Simulation summary

| formula | symmetry | method | remark | E_form [eV per atom] |
|---|---|---|---|---|
| RbKBaSrI6 | R3 | WC | doubtful: it includes the strain energy of another functional's geometry | -1.80 |
| W4Mo | C2/m | PET-OMAD-S (machine-learned potential) | - | 0.00 |
| Ti8In | I4/mmm | DFT-HSE06 | - | -0.05 |
| Fe3PtPd2 | Cmmm | DFT (LDA) | doubtful: it includes the strain energy of another functional's geometry | -0.03 |
| Mg2Cu3P | R-3m | DFT-r2SCAN | - | -0.21 |
| HfMnAu4 | C2/m | r2SCAN+rVV10 | - | -0.48 |
| FeGa2Al6 | P-62m | AM05 | - | -0.13 |
| Sn5Pb2Si3 | R3m | DFT-PBEsol | - | 0.26 |
| Cs3In2I5 | C2/m | rev-vdW-DF2 | doubtful: it includes the strain energy of another functional's geometry | -1.35 |
| SrPdCuZn | R3m | DFT-r2SCAN | - | -0.41 |
| GaInPSb | I212121 | DFT-r2SCAN | - | -0.27 |
| CsRbMgSe2 | I-4m2 | DFT-r2SCAN | - | -0.99 |
| Zr2Ni4ZnAl | P-3m1 | PET-OMat-S (machine-learned potential) | - | -0.54 |
| LiTiNO | Pmmn | DFT-PBEsol | - | -2.15 |
| Li2PtO3 | C2/m | DFT-HSE06 | - | -1.42 |
| Na2YSbTe4 | P2/m | r2SCAN+D3(BJ)-ATM | doubtful: it includes the strain energy of another functional's geometry | -1.06 |
| CsRb2TaTe4 | I-42m | AM05+SOC | doubtful: it includes the strain energy of another functional's geometry | -0.73 |
| Ag4TiTeS3 | Cm | PET-OMat-S (machine-learned potential) | - | -0.43 |
| NiRh3Al8 | Pm-3m | DFT (LDA) | - | -0.62 |
| Pt2Pd2Zn | Immm | DFT-HSE06 | - | -0.33 |
| MgSi2 | R-3m | vdW-DF2 | - | 0.12 |
| Fe3Ni3Ga2 | Fmmm | DFT (LDA) | doubtful: it includes the strain energy of another functional's geometry | -0.15 |
| TiNbWN3 | P-6 | DFT-PBEsol | - | -1.26 |
| HfTiNbCu | P4mm | DFT-PBEsol | - | -0.03 |
| Ga2Ge2TeS | P2/m | r2SCAN+rVV10 | - | -0.39 |
| HfPd2Cu | P4/mmm | DFT (LDA) | - | -0.53 |
| Hf2PdAg | Fm-3m | DFT-PBEsol | - | -0.28 |
| KErPo2 | P63/mmc | DFT-PBEsol | - | -1.07 |
| GaAl3BAs5 | R3m | r2SCAN+D3(BJ)-ATM | - | -0.34 |
| BaGa6 | P4/mmm | DFT-r2SCAN | - | -0.29 |
| Ta2NbC2Si | I4mm | DFT-PBEsol | - | -0.37 |
| LaAs2 | P21/m | DFT-r2SCAN | - | -1.15 |